Simulation summary

Q: What does r2SCAN, with independent particles give for tau-manganese aluminum?
A: The k_film(365 nm) is 2.68 and the n_film(365 nm) is 2.80.

Q: What does r2SCAN+rVV10, with independent particles give for trigonal copper nickel sulfide CuNiS2 in P3m1, no. 156?
A: The k_film(365 nm) is 1.20 and the n_film(365 nm) is 1.63.

Q: What does r2SCAN, with independent particles give for bcc cobalt?
A: The k_film(365 nm) is 3.61 and the n_film(365 nm) is 2.37.

Q: What does r2SCAN, with independent particles give for orthorhombic intermetallic Hf3Sn in Cmcm, no. 63?
A: The k_film(365 nm) is 2.46 and the n_film(365 nm) is 2.56.

Q: What does r2SCAN, with independent particles give for monoclinic hafnium titanium carbide Hf2TiC2 in C2/m, no. 12?
A: The k_film(365 nm) is 1.95 and the n_film(365 nm) is 2.58.

Task: estimate the r2SCAN, with independent particles result for Cr2TiSe4 in C2/m.
Answer: k_film(365 nm) 1.50 and n_film(365 nm) 2.90

Q: What does r2SCAN, with independent particles give for cubic intermetallic NpIn3 in Pm-3m, no. 221?
A: The k_film(365 nm) is 2.72 and the n_film(365 nm) is 1.71.

Q: What does r2SCAN+U with the gap of HSE06, with independent particles give for karrooite (magnesium dititanate) in Cmcm, no. 63?
A: The k_film(365 nm) is 0.00 and the n_film(365 nm) is 2.28.